First-principles data

InGaPAs (Cm, monoclinic), (0 1 0) slab, 6.2 Å thick film
functional: r2SCAN
surface energy per unit area: 0.63 J m⁻²

In2AlP2As (P3m1, trigonal), (11-20) slab, 6.2 Å thick film
functional: HSE06@PBE
ionization potential (IP): 5.71 eV

D022 niobium trialuminide, Hf_Nb center, substitution level 1/9
functional: LDA
electronic DOS in a window of about ±0.4 eV centered on the Fermi energy: 0.191 states/eV per atom

SnHgSeTe (Pm, monoclinic), Ga_Hg center (next to 1 Se and 5 Te), -1.6% biaxial strain in the (100) plane ({100} in the parent tetragonal cell), 1/8 doping
functional: rVV10
lattice parameter a: 4.395 Å
b-axis lattice constant: 4.261 Å
unit-cell edge length c: 12.33 Å
avg. dopant–NN distance (6 neighbors): 2.993 Å
lattice volume change on a per-atom basis: -0.780 %